rutile-type palladium(II) fluoride in #136, element: Pd | r2SCAN+U+V (U and V by linear response) | maximum atomic moment m$_{max}$ within r²SCAN+U+V: 1.46 Bohr magnetons
KFeRuF7 in Imma, element: Fe | r2SCAN+U+V (U and V by linear response) | maximum atomic moment m$_{max}$ within r²SCAN+U+V: 4.12 Bohr magnetons
Ba$_2$MnIF$_5$ in #12, element: Mn | r2SCAN+U+V (U and V by linear response) | maximum atomic moment m$_{max}$ within r²SCAN+U+V: 4.19 Bohr magnetons
Mn$_2$CrI$_6$ in #14, element: Cr | r2SCAN+U+V (U and V by linear response) | maximum atomic moment m$_{max}$ within r²SCAN+U+V: 4.69 Bohr magnetons
AlCrVS$_4$ in #26, element: Cr | r2SCAN+U+V (U and V by linear response) | maximum atomic moment m$_{max}$ within r²SCAN+U+V: 3.06 Bohr magnetons
Li$_2$Mn$_3$O$_2$F$_4$ in #115, element: Mn | r2SCAN+U+V (U and V by linear response) | maximum atomic moment m$_{max}$ within r²SCAN+U+V: 4.10 Bohr magnetons
Li4Fe3CrO8 in R-3m, element: Fe | r2SCAN+U+V (U and V by linear response) | maximum atomic moment m$_{max}$ within r²SCAN+U+V: 4.03 Bohr magnetons
MoCl$_3$ (molybdenum trichloride) in #163, element: Mo | r2SCAN+U+V (U and V by linear response) | maximum atomic moment m$_{max}$ within r²SCAN+U+V: 2.16 Bohr magnetons
elpasolite-type K$_2$LiFeF$_6$ in #225, element: Fe | r2SCAN+U+V (U and V by linear response) | maximum atomic moment m$_{max}$ within r²SCAN+U+V: 4.03 Bohr magnetons
V$_2$F$_5$ in #2, element: V | r2SCAN+U+V (U and V by linear response) | maximum atomic moment m$_{max}$ within r²SCAN+U+V: 2.24 Bohr magnetons
V$_3$Re$_2$F$_{15}$ in #5, element: V | r2SCAN+U+V (U and V by linear response) | maximum atomic moment m$_{max}$ within r²SCAN+U+V: 2.27 Bohr magnetons
Rb$_2$TcOF$_4$ in #63, element: Tc | r2SCAN+U+V (U and V by linear response) | maximum atomic moment m$_{max}$ within r²SCAN+U+V: 1.56 Bohr magnetons
Co2SnSe3S in Cm, element: Co | r2SCAN+U+V (U and V by linear response) | maximum atomic moment m$_{max}$ within r²SCAN+U+V: 2.57 Bohr magnetons
RbCu2TaO5 in P4/mmm, element: Cu | r2SCAN+U+V (U and V by linear response) | maximum atomic moment m$_{max}$ within r²SCAN+U+V: 0.71 Bohr magnetons
Cs$_2$MnF$_5$ in #123, element: Mn | r2SCAN+U+V (U and V by linear response) | maximum atomic moment m$_{max}$ within r²SCAN+U+V: 3.29 Bohr magnetons